Simulation summary

Crystal  Symmetry  Theory  Result  measured
GaZrTe  P4/nmm  DFT (r2SCAN)  volume 22.0 Å³ per atom  -
NdNi2Bi2  P4/nmm  DFT (r2SCAN)  states at the Fermi level per eV per atom of its element (Nd 5d) 0.48; states at the Fermi level per eV per atom of its element (Ni 3d) 0.47; states at the Fermi level per eV per atom of its element (Bi 6s) 0.028; states at the Fermi level per eV per atom of its element (Bi 6p) 0.26  -
HfZnSi  Pnma  DFT (r2SCAN)  resistivity times mean free path along worst axis 45.2 ×10⁻¹⁶ Ω m²  -
K3Mg2MnF9  P-3m1  r2SCAN+U  other spins edge below the valence band top 2.88 eV; other spins edge above the conduction band bottom 0.34 eV  -
ScCo4Cu  F-43m  DFT (r2SCAN)  magnetisation 0.91 T; spin polarisation at Fermi level -68 %  -
Na4La2Br9  P-3c1  r2SCAN+rVV10  net moment 0.07 μB per atom  -
CaCuAuP  P4/nmm  DFT (r2SCAN)  interband ε2 (0.5 eV) 27; interband ε2 (0.75 eV) 24; interband ε2 (1 eV) 15; interband ε2 (1.25 eV) 9.1; interband ε2 (1.5 eV) 12; interband ε2 (2 eV) 8.6  -
K2Ga2As2O7  P-3m1  hybrid DFT (HSE06)  theoretical least direct gap 5.60 eV; theoretical band gap with spin-orbit coupling 5.49 eV  -
K3LiHf2S6  C2/m  hybrid DFT (HSE06)  theoretical band gap 3.03 eV  -
CaHfCu2  P4/mmm  DFT (r2SCAN)  volume 19.2 Å³ per atom  -
Ba3Ca2Bi4  C2/m  r2SCAN+rVV10  field gradient Vzz (Ca) -1.54 ×10²¹ V/m²; field gradient's asymmetry (Ca) 0.49; quadrupole coupling size (Ca) 1.52 MHz; highest NQR line (Ca) 0.317 MHz  -
Tl2CuHgCl6  C2/m  r2SCAN+rVV10  nearest neighbours (Cu–Cl) 2.28 Å; nearest neighbours (Hg–Cl) 2.35 Å; nearest neighbours (Tl–Cl) 3.16 Å  -
MgAg6In5  C2/m  DFT (r2SCAN)  absorption of a small sphere in water (400 to 700 nm) 9.5 μm²/μm³; absorption of a small sphere in water (700 to 1350 nm) 2.1 μm²/μm³  -
La5Si5I3  C2/m  r2SCAN+rVV10  volume 29.2 Å³ per atom  -
Ag3RuBr2F6  C2/m  r2SCAN shifted to the HSE06 gap  refractive index at long wavelengths 2.37; electronic permittivity 5.61; refractive index at 589 nm 1.80; birefringence at long wavelengths 0.422; birefringence at 589 nm 0.574; onset of direct absorption at 1 per μm 1.04 eV  -
C11H14N4O7  P-1  r2SCAN+rVV10  mean Bader basin volume (C) 8.4 Å³; mean Bader basin volume (H) 5.6 Å³; mean Bader basin volume (O) 16.0 Å³; mean Bader basin volume (N) 7.7 Å³  -
Cu8SnS8  P-4m2  DFT (r2SCAN)  elastic constant (C11) 127 GPa; elastic constant (C12) 53.3 GPa; elastic constant (C13) 72.7 GPa; elastic constant (C33) 111 GPa; elastic constant (C44) 36.9 GPa; elastic constant (C66) 15.3 GPa  -
Sc4PtZn3  Pmmm  DFT (r2SCAN)  absorption of a small sphere in water (400 to 700 nm) 21 μm²/μm³; absorption of a small sphere in water (700 to 1350 nm) 7.6 μm²/μm³  -
PaCrAl  C2/m  DFT (r2SCAN)  plasma frequency 3.03 eV; rms Fermi velocity 2.80 ×10⁵ m/s; resistivity times mean free path 16.3 ×10⁻¹⁶ Ω m²; lowest plasma frequency 2.33 eV; highest plasma frequency 3.91 eV; resistivity times mean free path along best axis 11.0 ×10⁻¹⁶ Ω m²  -
2H-WS2  -  r2SCAN+rVV10  electron mass (in the ab plane) 0.63 m_e; electron mass (along c) 0.58 m_e  -
LaY2Ru  Cmcm  DFT (r2SCAN)  states at the Fermi level per eV per atom of its element (La 5d) 1.05; states at the Fermi level per eV per atom of its element (La 4f) 0.10; states at the Fermi level per eV per atom of its element (Y 4d) 0.90; states at the Fermi level per eV per atom of its element (Ru 4d) 0.33  -
Na2CaMnCl6  R3  r2SCAN+U+rVV10  energy of formation -2.13 eV per atom  -
BiIrI6  C2  r2SCAN+rVV10  field gradient Vzz (Bi) 10.3 ×10²¹ V/m²; field gradient's asymmetry (Bi) 0.09; quadrupole coupling size (Bi) 105 MHz; highest NQR line (Bi) 17.5 MHz  -
K4MnBr6  R-3c  r2SCAN+U+rVV10  bulk modulus 19 GPa  -
Ni3Sb2Te2  C2/m  DFT (r2SCAN)  colour CIELAB (L*) 81; colour CIELAB (a*) 2; colour CIELAB (b*) 7; colour CIELAB (C*) 7  -
KAu3S2  P-3m1  r2SCAN+rVV10  electron mass (in the ab plane) 0.33 m_e; electron mass (along c) 1.1 m_e  -
C12H20F2GeN2O2  C2/c  r2SCAN+rVV10  field gradient Vzz (F) 12.1 ×10²¹ V/m²; field gradient's asymmetry (F) 0.05  -
gamma-PdCl2  P2_1/c  r2SCAN+rVV10 shifted to the HSE06 gap  refractive index at 589 nm (along b) 2.29; refractive index at 589 nm (perpendicular to the bc plane) 2.31; refractive index at 589 nm (along c) 2.89  refractive index 2.5 (monoclinic, at 589 nm, greatest principal value), refractive index 1.75 (monoclinic, at 589 nm, least principal value)
MgPd3Zn3  R-3m  DFT (r2SCAN)  reflectance (450 nm) 50 %; reflectance (550 nm) 63 %; reflectance (633 nm) 75 %; reflectance (650 nm) 76 %  -
LuMg3Rh4  R-3m  DFT (r2SCAN)  width of hyperbolic range 0.00 eV; mean interband ε2 from 800 to 2500 nm 27  -
Li3NpV2Se6  P-1  DFT (r2SCAN)  volume 20.3 Å³ per atom  -
Zr2Au4Al3  Cmce  DFT (r2SCAN)  mean Bader basin volume (Zr) 15.5 Å³; mean Bader basin volume (Au) 26.9 Å³; mean Bader basin volume (Al) 7.3 Å³  -